First-principles data

crystal; symmetry; case; theory; remark; result; lab value
orthorhombic ordered Zr0.5Hf0.5O2; Pmmn; -; DFT-r2SCAN; -; volume 11.1 Å³ per atom; -
tetragonal ScVSi2S2; P4mm; -; SevenNet-l3i5 (machine-learned potential); -; energy of formation -0.85 eV per atom; -
orthorhombic ordered TiSe0.5S0.5; Imm2; -0.75% (100) biaxial strain; GFN1-xTB (tight binding); -; volume 16.7 Å³ per atom; -
monoclinic VFeP2S6; C2; -; rVV10; -; "lattice constant a 5.847 Å; lattice constant b 10.47 Å; lattice constant c 6.645 Å; density 3.077 g/cm³; mean distance to the nearest neighbour 2.141 Å; β of the conventional cell 106.6 °"; -
alpha-quartz germanium(IV) oxide; P3121; -; DFT-PBE; doubtful; mean distance to the nearest neighbour 1.766 Å; -
rhombohedral Ru2Co2Ni; R3m; -; DFT-PBEsol; -; "density 10.63 g/cm³; mean distance to the nearest neighbour 2.493 Å; lattice constant a 2.583 Å; lattice constant c 30.70 Å; mean distance from the Ru site to its 12 nearest neighbours 2.591 Å"; -
orthorhombic ordered Ge1.5Si1.5N4; Imm2; +1.5% (100) biaxial strain; DFT-r2SCAN; -; "longest distance from Si to its first shell of neighbours 1.941 Å; strain normal to the (100) plane -0.508 %"; -
tetragonal B2PN; P-4m2; -2.4% (001) biaxial strain; DFT-r2SCAN; -; lowest optical phonon at the zone centre (negative if imaginary) 432.9 cm⁻¹; -
Zn3Al2O6; R3m; -; SevenNet-l3i5 (machine-learned potential); -; volume 10.9 Å³ per atom; -
simple cubic elemental antimony; -; -; DFT (LDA); -; bulk modulus 67 GPa; Sb (trigonal, R-3m): bulk modulus = 42 GPa
trigonal Sr3SiSe; P3m1; -; DFT-r2SCAN; -; volume 34.6 Å³ per atom; -
trigonal SnSi5; P3m1; constrained to the GeSi5 lattice; DFT (LDA); -; "elastic constant C44 48.47 GPa; Poisson's ratio (Hill average) 0.312; longitudinal speed of sound in a polycrystal 7.045 km/s; transverse speed of sound in a polycrystal 3.681 km/s; elastic Debye temperature 452.4 K"; -